Calculated properties

We ran rev-vdW-DF2 on the reaction Ru(cyclo[CCHCHCHCH])(Cp)* → Ru(Cp)* + cyclo[CCHCHCHCH]* on Ru(10-11) and found that its d(Ru–C) at the transition state for the bond being cleaved is 2.63 Å, its transition-state imaginary-mode wavenumber with immobile slab atoms, sign dropped is 150 1/cm, its net charge on the adsorbate at the saddle point (Bader partitioning) is -0.47 e and its zero-point energy contribution to the forward activation barrier is -0.08 eV. When the reaction Ru(chd)(CO)2* → Ru(chd)(CO)* + CO* on Ru/Si-terminated CsCl-type RuSi(110) (chd: 1,3-cyclohexadiene) is calculated with rev-vdW-DF2, the d(Ru–C) at the transition state for the bond being cleaved is 2.34 Å, the transition-state imaginary-mode wavenumber with immobile slab atoms, sign dropped is 69 1/cm, the net charge on the adsorbate at the saddle point (Bader partitioning) is -0.39 e and the zero-point energy contribution to the forward activation barrier is 0.01 eV.